formula	space group	theory	calculated lowest direct band-gap energy E_dir [eV]
HfZrP₂Cl₂	Pm	DFT (LDA)	1.722
ordered Ga₀.₅Al₀.₅As	P3m1	HSE06@PBE	1.496